- rhombohedral aluminum fluoride, Mg at the Al position: DFT-HSE06 (remark: a lower state may be missing; a further charge may be stable; not checked against measurements) lowest thermodynamically stable charge state -1 e
- substitutional N on the O site in amorphous In-Zn-O (In:Zn = 2:1), at an O site with original Zn–O bonds of 1.96 and 2.04 Å and In–O bonds of 2.13 and 2.20 Å, EF at the CBM, referenced to ½N2 and ½O2: HSE06 (relaxed in HSE06) (remark: a learned potential made the glass; not checked against measurements, and a related check on crystals missed; one site in one model) defect formation energy, q = +1 5.54 eV, defect formation energy, q = 0 4.96 eV, defect formation energy, q = -1 4.23 eV
- In-doped wurtzite GaN with In on 8.33% of cation sites, relaxed lattice parameters and positions (zero stress), one Ga44In4N48 SQS, no configurational averaging: r2SCAN+rVV10 ρ 6.254 g/cc, effective polar phonon frequency (⊥ c) 546 cm^-1, ω_eff,∥ of the polar phonons (∥ c) 523 cm^-1
- Al on the Zr sublattice at the 180° domain boundary on (100) in polar orthorhombic ZrO2 (Pca2_1, No. 29), with the tetragonal pattern reversed and the polar layers in register, charge -1, defect at (0, 0, 0) of the non-polar parent's cell, one defect per 51 Å² of wall: PBEsol on r2SCAN+rVV10 geometries (remark: not checked against measurements; the wall slides freely from some places; the wall is held partway through a step, so it depends on the defects' spacing; uncorrected for its images' field, which can attract the wall) trapping energy of the defect at the domain wall, positive if attractive 0.234 eV
- tetragonal (P42/nmc) ZrO2 with La on 6.25% of the cation sites and compensating vacancies on 1.56% of the O sites, with the dopants filling adjacent cation planes in turn, normal to the polar phase's b axis, stress-free, Zr30La2O63 cell: DFT-HSE06 (remark: not checked against measurements; the tetragonal cell is distorted, and is tetragonal only on average) calculated VBM–CBM gap (counting any defect levels) 5.5 eV
- InN (P63mc), interstitial Na at the I1 stacking fault on (0001), charge +1: DFT-r2SCAN net atomic charge of Na from Bader analysis, lowest-energy site in the fault 0.78 e, shortest interatomic distance from Na at its lowest-energy position in the fault 2.162 Å, Bader charge of Na far from the fault 0.80 e, distance between Na and its closest neighboring atom, far from the fault 2.282 Å
- molybdenum (Im-3m, No. 229), Cu diffusion via vacancies, substitutional on the Mo site, paired with V_Mo: RPBE on r2SCAN geometries (remark: not checked against measurements) migration energy for three-dimensional diffusion 1.21 eV, highest transition-state energy among the impurity hops, referenced to the ground-state impurity–vacancy complex 0.45 eV, impurity–vacancy binding energy (positive if attractive) 0.22 eV
- nickel monosilicide (Pnma, No. 62), Ag at the Si position: RPBE + defect scattering theory (remark: not checked against measurements) Δρ0,avg/c in the dilute limit 8.40 μΩ cm per at.%
- intermediate in the aqueous cleavage of the As-O bond of As(OH)2-OAs(OH)2 (a cluster model of the native oxide of a III-V compound of As) by OH⁻, 3 further explicit waters, etchant at 1 mol/L, associative path; at this point: adduct: B3LYP-D4/C-PCM As–O distance to the leaving group 2.038 Å
- gas-phase dissociative ionization e⁻ + SiMe3(dmp) → SiMe2(dmp)⁺ + CH3 + 2 e⁻, dmp: 3-dimethylaminopropyl: ωB97M-V//ωB97X-D3(BJ) (remark: not checked against measurements) reaction threshold energy from thermochemistry at 0 K 7.48 eV
- antipolar orthorhombic (Pbca) HfO2, clamped to the polar phase's (101) plane at 0% biaxial strain, in its own lowest orientation: HSE06 on r2SCAN+rVV10 geometries (remark: not checked against measurements) HOMO energy relative to the polar Pca2_1 film, anion-aligned -0.11 eV, CBO with respect to the polar Pca21 film, aligned at the anions -0.21 eV
- bare AlN (10-10) substrate, C atom (in C2H5O; bonded to 3 H and C) of reacted EtOH (split into C2H5O (on Al) and H (on N)), adsorbed at a surface density of 1.08 × 10¹⁴ per cm²: HSE06 ΔSCF on r2SCAN+rVV10 geometries (remark: its lab check passed, but had no case like this; other products may be lower) EB(C 1s) (adsorbate-free surface E_vac = 0, calibrated to one experimental line) 289.75 eV
- In-doped wurtzite Al0.75Sc0.25N with In on 8.33% of cation sites, relaxed lattice parameters and positions (zero stress), one Al32Sc12In4N48 SQS, no configurational averaging: DFT-PBEsol longitudinal sound velocity v33^D 8.47 km/s
- the aqueous oxidation of the Si-H bond of Si(SiH3)(NH2)(OH)-H (a cluster model of silicon with nitrogen) by H2O2, 3 further explicit waters, etchant at 1 mol/L, multistep oxidation: ωB97M-V/C-PCM//B3LYP-D4 (remark: this method missed its lab check; probably overstates the barrier, as another protonated group would leave first; probably too high, as this functional overestimates saddles with a long O-O bond) effective activation Gibbs energy at 25 °C (maximum rise above the lowest preceding minimum, reactants included) 92.3 kJ mol⁻¹, log10(k_Eyring/s⁻¹) per bond at 25 °C with 1 mol/L etchant -3.4
- bare Cu(111), Fe atom (in C4FeO4; bonded to 4 C, and to 3 Cu of the surface) of reacted Fe(CO)5 (split into C4FeO4 (on Cu) and CO (on Cu)), coverage 1.14 per nm²: RPBE ΔSCF on r2SCAN+rVV10 geometries (remark: its lab check passed, but had no case like this; its calibration, in a metal, may not carry over; other products may be lower; less sure for a transition metal in a compound) Fermi-referenced Fe 2p3/2 XPS binding energy calibrated to a single measured peak 707.90 eV
- Cl/Ge(111) at a coverage of one Cl on every top-layer Ge atom, etch step (*Ge)3GeCl + H2O(g) → (*Ge)3Ge(OH) + HCl(g) (H2O replacing Cl), in-plane cell area of 1.25 nm²: rev-vdW-DF2//r2SCAN+rVV10 (remark: r2SCAN+rVV10 missed its lab check on barriers) activation barrier relative to the adsorbed reactants 0.78 eV, TS energy relative to isolated reactants 0.67 eV, E(TS) − E(adsorbed products) 0.40 eV, max(E_later − E_earlier) over all pairs of states on the reaction pathway, desorption included 0.78 eV